Simulation summary

DFT (PBE) predicts that HfTi2VSi4 in Pmmm has a lattice constant a of 3.615 Å, a lattice constant b of 4.367 Å, a lattice constant c of 7.583 Å, a density of 6.070 g/cm³ and a mean distance to the nearest neighbour of 2.587 Å.

DFT (PBE) predicts that příbramite (CuSbSe₂) ((010) plane strained biaxially by -1%) has a lattice constant a of 6.400 Å, a lattice constant b of 4.074 Å, a lattice constant c of 14.88 Å, a density of 5.876 g/cm³, a mean distance to the nearest neighbour of 2.471 Å and a shortest distance from Cu to its first shell of neighbours of 2.407 Å.

DFT-LDA predicts that WC-type MoP (-1.6% [0001] uniaxial strain) has a lattice constant a of 3.215 Å, a lattice constant c of 3.110 Å, a density of 7.568 g/cm³, a mean distance to the nearest neighbour of 2.422 Å, a shortest distance from P to its first shell of neighbours of 2.422 Å and a longest distance from P to its first shell of neighbours of 2.422 Å. In the lab, unstrained MoP (hP2, P-6m2) shows a = 3.23 Å. In the lab, unstrained MoP (hexagonal, P-6m2) shows a density of 7.34 g/cm³ (298 K).

DFT (PBE) gives w-BN in P63mc a lattice constant a of 2.555 Å, a lattice constant c of 4.225 Å, a density of 3.452 g/cm³, a mean distance to the nearest neighbour of 1.567 Å, a shortest distance from N to its first shell of neighbours of 1.567 Å and a longest distance from N to its first shell of neighbours of 1.583 Å. In experiments on it, a = 2.55 Å (wurtzite, 300 K) and the density is 3.48 g/cm³ (wurtzite, 300 K).